{"formula": "InGaZnO4 with an amorphous structure", "case": "O atom (neighbours Zn at 1.89 Å (which has 4 O), Ga at 1.92 Å (4 O), Ga at 2.09 Å (6 O), In at 2.18 Å (6 O)), quenched, defect-free, sample ID 6, 1 eV broadening applied, energy calibrant: measured ZnO peak", "xc": "r2SCAN with half a core hole", "remark": "not checked against measurements; a learned potential made the glass", "O K-edge XAS peak cross-section (1st of 4 peaks) [Mb]": 1.52, "O K-edge absorption cross section at the 2nd of 4 peaks [Mb]": 1.01, "O K-edge XAS peak height (absolute cross section, 3rd of 4 peaks) [Mb]": 0.78, "cross section at the 4th of 4 maxima in the O K-edge XANES [Mb]": 0.46}
{"formula": "amorphous In-Ga-O with In:Ga = 1:1", "case": "O atom (neighbours Ga at 1.83 Å (which has 4 O), In at 2.05 Å (5 O), In at 2.19 Å (6 O); 2.9 Å from the defect) at an O vacancy (charge 0; the missing O was bonded to 3 In; nearest metals In at 1.7 Å, In at 1.9 Å, In at 2.6 Å, Ga at 3.4 Å and Ga at 3.5 Å), broadening width 1 eV, energies corrected to reproduce the experimental peak in ZnO", "xc": "LAK with a full core hole on r2SCAN geometries", "remark": "not checked against measurements; a learned potential made the glass", "O K-edge XAS peak cross-section (1st of 4 peaks) [Mb]": 1.02, "O K-edge absorption cross section at the 2nd of 4 peaks [Mb]": 0.68, "O K-edge XAS peak height (absolute cross section, 3rd of 4 peaks) [Mb]": 0.69, "cross section at the 4th of 4 maxima in the O K-edge XANES [Mb]": 0.43}
{"formula": "amorphous In2O3", "case": "O atom (neighbours In at 2.06 Å (which has 6 O), In at 2.11 Å (6 O), In at 2.17 Å (5 O)), defect-free, quenched sample 3, 1 eV broadening, energy scale calibrated to ZnO's measured peak", "xc": "r2SCAN with half a core hole", "remark": "not checked against measurements; a learned potential made the glass", "O K-edge XAS peak cross-section (1st of 3 peaks) [Mb]": 1.14, "O K-edge absorption cross section at the 2nd of 3 peaks [Mb]": 0.72, "O K-edge XAS peak height (absolute cross section, 3rd of 3 peaks) [Mb]": 0.79}
{"formula": "amorphous InGaZnO_x (In/Ga/Zn molar ratio 1/1/4)", "case": "O atom (neighbours Zn at 1.87 Å (which has 3 O), Zn at 2.02 Å (5 O), Zn at 2.06 Å (4 O), Zn at 2.14 Å (5 O)), quenched, defect-free, sample ID 1, 1 eV broadening applied, energy calibrant: measured ZnO peak", "xc": "LAK with a full core hole on r2SCAN geometries", "remark": "not checked against measurements; a learned potential made the glass", "O K-edge XAS peak cross-section (1st of 4 peaks) [Mb]": 0.90, "O K-edge absorption cross section at the 2nd of 4 peaks [Mb]": 0.78, "O K-edge XAS peak height (absolute cross section, 3rd of 4 peaks) [Mb]": 0.70, "cross section at the 4th of 4 maxima in the O K-edge XANES [Mb]": 0.46}
{"formula": "amorphous InGaZnO_x (In/Ga/Zn molar ratio 1/2/1)", "case": "O atom (neighbours Ga at 1.87 Å (which has 4 O), In at 2.11 Å (5 O), In at 2.22 Å (6 O), In at 2.58 Å (4 O); 2.07 Å from the defect) at an O vacancy (charge 0; the missing O was bonded to 3 In and 1 Ga; nearest metals In at 1.3 Å, Ga at 2.0 Å, In at 2.4 Å, In at 2.5 Å and Zn at 3.1 Å), broadening width 1 eV, energies corrected to reproduce the experimental peak in ZnO", "xc": "r2SCAN with a full core hole", "remark": "not checked against measurements; a learned potential made the glass", "O K-edge XAS peak cross-section (1st of 3 peaks) [Mb]": 1.26, "O K-edge absorption cross section at the 2nd of 3 peaks [Mb]": 0.63, "O K-edge XAS peak height (absolute cross section, 3rd of 3 peaks) [Mb]": 0.78}
{"formula": "amorphous In-Ga-Zn oxide (In:Ga:Zn = 3:1:2)", "case": "O atom (neighbours Ga at 1.84 Å (which has 4 O), Zn at 1.95 Å (5 O), Zn at 2.04 Å (4 O), In at 2.15 Å (6 O)), defect-free, quenched sample 2, rearranged to a lower form, 1 eV broadening, energy scale calibrated to ZnO's measured peak", "xc": "LAK with a full core hole on r2SCAN geometries", "remark": "not checked against measurements; a learned potential made the glass", "O K-edge XAS peak cross-section (1st of 3 peaks) [Mb]": 1.20, "O K-edge absorption cross section at the 2nd of 3 peaks [Mb]": 0.72, "O K-edge XAS peak height (absolute cross section, 3rd of 3 peaks) [Mb]": 0.48}
{"formula": "amorphous InGaZnO_x (In/Ga/Zn molar ratio 1/1/2)", "case": "O atom (neighbours Ga at 1.86 Å (which has 4 O), Zn at 1.91 Å (4 O), In at 2.13 Å (3 O); 3.41 Å from the defect) at an O vacancy (charge 0; the missing O was bonded to 1 In, 1 Ga and 2 Zn; nearest metals In at 1.5 Å, Zn at 2.2 Å, Zn at 2.3 Å, Ga at 2.7 Å and Zn at 3.5 Å), broadening width 1 eV, energies corrected to reproduce the experimental peak in ZnO", "xc": "r2SCAN with half a core hole", "remark": "not checked against measurements; a learned potential made the glass", "O K-edge XAS peak cross-section (1st of 3 peaks) [Mb]": 1.40, "O K-edge absorption cross section at the 2nd of 3 peaks [Mb]": 0.55, "O K-edge XAS peak height (absolute cross section, 3rd of 3 peaks) [Mb]": 0.46}
{"formula": "amorphous InGaZnO_x (In/Ga/Zn molar ratio 3/1/1)", "case": "O atom (neighbours Zn at 2.00 Å (which has 4 O), In at 2.10 Å (5 O), In at 2.16 Å (6 O), In at 2.53 Å (6 O)), quenched, defect-free, sample ID 4, 1 eV broadening applied, energy calibrant: measured ZnO peak", "xc": "r2SCAN with half a core hole", "remark": "not checked against measurements; a learned potential made the glass", "O K-edge XAS peak cross-section (1st of 3 peaks) [Mb]": 1.26, "O K-edge absorption cross section at the 2nd of 3 peaks [Mb]": 0.93, "O K-edge XAS peak height (absolute cross section, 3rd of 3 peaks) [Mb]": 0.59}
{"formula": "amorphous InGaZnO_x (In/Ga/Zn molar ratio 10/1/1)", "case": "O atom (neighbours In at 2.06 Å (which has 5 O), In at 2.08 Å (6 O), In at 2.13 Å (5 O)), quenched, defect-free, sample ID 1, 1 eV broadening applied, energy calibrant: measured ZnO peak", "xc": "r2SCAN with a full core hole", "remark": "not checked against measurements; a learned potential made the glass", "O K-edge XAS peak cross-section (1st of 3 peaks) [Mb]": 1.18, "O K-edge absorption cross section at the 2nd of 3 peaks [Mb]": 0.73, "O K-edge XAS peak height (absolute cross section, 3rd of 3 peaks) [Mb]": 0.50}
{"formula": "amorphous InGaZnO_x (In/Ga/Zn molar ratio 4/2/3)", "case": "O atom (neighbours In at 2.10 Å (which has 6 O), In at 2.12 Å (6 O), In at 2.13 Å (6 O)), quenched, defect-free, sample ID 1, 1 eV broadening applied, energy calibrant: measured ZnO peak", "xc": "LAK with a full core hole on r2SCAN geometries", "remark": "not checked against measurements; a learned potential made the glass", "O K-edge XAS peak cross-section (1st of 2 peaks) [Mb]": 1.08, "O K-edge absorption cross section at the 2nd of 2 peaks [Mb]": 0.84}
{"formula": "amorphous In-Zn-O with In:Zn = 1:1", "case": "O atom (neighbours Zn at 2.04 Å (which has 4 O), Zn at 2.07 Å (4 O), In at 2.15 Å (5 O), In at 2.21 Å (6 O); 2.74 Å from the defect) at an O vacancy (charge 0; the missing O was bonded to 2 In and 2 Zn; nearest metals Zn at 1.6 Å, In at 2.0 Å, Zn at 2.1 Å, In at 2.3 Å and Zn at 3.4 Å), broadening width 1 eV, energies corrected to reproduce the experimental peak in ZnO", "xc": "r2SCAN with a full core hole", "remark": "not checked against measurements; a learned potential made the glass; it may ionize in a larger cell", "O K-edge XAS peak cross-section (1st of 2 peaks) [Mb]": 0.83, "O K-edge absorption cross section at the 2nd of 2 peaks [Mb]": 0.97}
{"formula": "amorphous In-Ga-O with In:Ga = 3:1", "case": "O atom (neighbours Ga at 1.83 Å (which has 4 O), In at 2.09 Å (5 O), In at 2.15 Å (5 O); 3.02 Å from the defect) at an O vacancy (charge 0; the missing O was bonded to 3 In and 1 Ga; nearest metals Ga at 1.5 Å, In at 1.8 Å, In at 2.4 Å, In at 3.3 Å and Ga at 3.3 Å), broadening width 1 eV, energies corrected to reproduce the experimental peak in ZnO", "xc": "r2SCAN with a full core hole", "remark": "not checked against measurements; a learned potential made the glass", "O K-edge XAS peak cross-section (1st of 2 peaks) [Mb]": 0.79, "O K-edge absorption cross section at the 2nd of 2 peaks [Mb]": 0.92}
{"formula": "amorphous InGaZnO_x (In/Ga/Zn molar ratio 2/1/1)", "case": "O atom (neighbours Zn at 1.90 Å (which has 4 O), Ga at 1.97 Å (5 O), In at 2.05 Å (6 O)), quenched, defect-free, sample ID 3, 1 eV broadening applied, energy calibrant: measured ZnO peak", "xc": "r2SCAN with a full core hole", "remark": "not checked against measurements; a learned potential made the glass", "O K-edge XAS peak cross-section (1st of 4 peaks) [Mb]": 0.92, "O K-edge absorption cross section at the 2nd of 4 peaks [Mb]": 0.65, "O K-edge XAS peak height (absolute cross section, 3rd of 4 peaks) [Mb]": 0.61, "cross section at the 4th of 4 maxima in the O K-edge XANES [Mb]": 0.60}
{"formula": "amorphous In-Ga-Zn oxide (In:Ga:Zn = 4:1:1)", "case": "O atom (neighbours Ga at 1.79 Å (which has 4 O), Zn at 1.90 Å (4 O), In at 2.06 Å (6 O)), defect-free, quenched sample 1, 1 eV broadening, energy scale calibrated to ZnO's measured peak", "xc": "r2SCAN with half a core hole", "remark": "not checked against measurements; a learned potential made the glass", "O K-edge XAS peak cross-section (1st of 3 peaks) [Mb]": 1.04, "O K-edge absorption cross section at the 2nd of 3 peaks [Mb]": 1.05, "O K-edge XAS peak height (absolute cross section, 3rd of 3 peaks) [Mb]": 0.48}